At the TASK level, an O dangling bond (one Si back-bond) near the a-SiO2/1L-MoS2 interface (1.1 Å from interface 1 on the amorphous SiO2 side) (remark: one site in one model; shallow levels aren't counted; a charge that is stable in HSE06 wasn't tried in r2SCAN) shows an energetically favored charge state across the whole bandgap of monolayer (ML) MoS2 of -1 e.